Calculated properties

With DFT-LDA, we obtain for substitutional Bi on the Ti site (Bi_Ti) (site 1 of 4) in N8NbTi7 (R-3m) (x_Bi = 14.3%) a density of states within about 0.4 eV of the Fermi energy of 0.372 states/eV per atom.
With r²SCAN-L, we obtain for substitutional Pd on the Ti site (Pd_Ti) in A15 IrTi3 (substitution level 1/24) a density of states within about 0.4 eV of the Fermi energy of 1.248 states/eV per atom.